According to ωB97X-D3(BJ), gaseous BMe2Et⁺ (doublet, cation of: ethyldimethylborane) has a spin population (Hirshfeld) of the ethyl fragment of 0.63.
According to r2SCAN on HSE06 geometries, a defect pair of an O-for-C substitution and a Si vacancy defect in 4H-SiC (4H polytype, charge +1, spin 3/2, on the hexagonal site of C and the quasi-cubic site of Si, about Cs symmetry, nucleus: C with 4 Si at 1.88 to 1.90 Å, 2.9 Å from the atom with the most spin, mean of 3 alike) (remark: a state with opposed spins is lower; not HSE06's ground state) has a Voronoi spin population of the atom of 0.049 electrons.
According to DFT (LDA), La-doped, O-deficient anatase TiO2 (2 La_Ti + 1 V_O in 12 f.u.) (space group P1, fully optimized lattice, most stable atomic arrangement found, axes referred to ideal anatase with a ≤ b) (remark: the same calculation in PBEsol on the r2SCAN+rVV10 structure missed its lab check; the anatase cell is partly reconstructed) has an ε_∞ along a of 5.70, a bb component of the electronic dielectric tensor of 5.81 and an ε_∞ (E ∥ c) of 5.47.
According to PBEsol + Boltzmann transport with a constant mean free path, NaTl-type LiCd in Fd-3m (r2SCAN structure) (remark: the same calculation in r2SCAN missed its lab check) has a single-band carrier concentration at 295 K from the absolute value of the mean R_H of 9.53 ×10²² cm⁻³ and a Hall mobility per nanometre of carrier mean free path (T = 295 K) of 0.644 cm2/V·s.